First-principles data

Q: What does SevenNet-l3i5 (machine-learned potential) give for BaSrTiSnO6 (space group F-43m) (remark: doubtful: the cell and its end members may not have kept one structure)?
A: The mixing enthalpy with respect to Fm-3m Ba<sub>2</sub>TiSnO<sub>6</sub> and Fm-3m Sr<sub>2</sub>TiSnO<sub>6</sub> is 5.081 meV atom⁻¹.